Simulation summary

1. the reaction NH3* → NH2* + H* on Ir(111) precovered with 1.9 (Cp) per nm², 1.61 nm² cell: harmonic transition-state theory on RPBE//rev-vdW-DF2 (remark: the layer rearranges into a lower form than its reference; the layer has a lower arrangement that the search missed) 300 °C reverse rate constant per site at unit coverages, log10(k/s⁻¹) 6.8